Computed values

Calculations on substitutional phosphorus on the antimony site (P_{Sb}) in KB₂SbO₆ [R3̄] (1 in 4) with hybrid DFT (HSE06) (remark: doubtful: two programs disagree under PBEsol) yield a substitution energy of -0.72 eV. Calculations on substitutional barium on the calcium site (Ba_{Ca}) in CaNi₃Al₂ [P6/mmm] (1 in 6) with optB88-vdW (remark: doubtful: it includes the strain energy of another functional's geometry) yield a substitution energy of 1.34 eV. With DFT (PBEsol), we obtain for substitutional gallium on the iron site (Ga_{Fe}) in Hf₃FeN [Cmcm] (1 in 6) (remark: doubtful) a substitution energy of -0.54 eV. With DFT (LDA), we obtain for substitutional selenium on the phosphorus site (Se_{P}) (next to 4 Al) in ordered In₀.₂₅Ga₀.₂₅Al₀.₅P [P222₁] (1 in 16) (remark: doubtful: it includes the strain energy of another functional's geometry) a substitution energy of 0.52 eV. With MACE-MPA-0 (machine-learned potential), we obtain for substitutional arsenic on the oxygen site (As_{O}) (4-fold site) in KSbP₂O₈ [R3̄] (1 in 32) a substitution energy of 4.77 eV. Calculations on substitutional silicon on the oxygen site (Si_{O}) (next to 4 Gd) in gadolinium stannate [Fd3̄m] (1 in 28) with DFT (r2SCAN) yield a substitution energy of 13.21 eV. Calculations on Mg substituting for Hf in HfSe3 [P21/m] (1 in 8) with MS0 (remark: doubtful: it includes the strain energy of another functional's geometry) yield a substitution energy of 3.26 eV. Calculations on As substituting for S (site 4 of 4) in In3GaS4Te2 [Cm] (1 in 12) with optB88-vdW (remark: doubtful: it includes the strain energy of another functional's geometry) yield a substitution energy of 1.51 eV. Calculations on substitutional phosphorus on the arsenic site (P_{As}) (site 1 of 2) in Sc₄As₃Te [P6₃/mmc] (1 in 18) with hybrid DFT (HSE06) yield a substitution energy of -0.20 eV. Calculations on Y substituting for Sc (next to 1 Fe, 6 Sc and 7 Zn) in Sc6FeZn5 [C2/m] (1 in 12) with r2SCAN+rVV10+SOC yield a substitution energy of 0.31 eV. Calculations on substitutional bromine on the iodine site (Br_{I}) (5-fold site) in cesium calcium iodide [Cmcm] (1 in 18) with r2SCAN+D3(BJ) (remark: doubtful: it includes the strain energy of another functional's geometry) yield a substitution energy of -0.49 eV. With r2SCAN+D4, we obtain for substitutional strontium on the rubidium site (Sr_{Rb}) in RbCuC₂ [P4₂/mmc] (1 in 8) a substitution energy of -0.69 eV.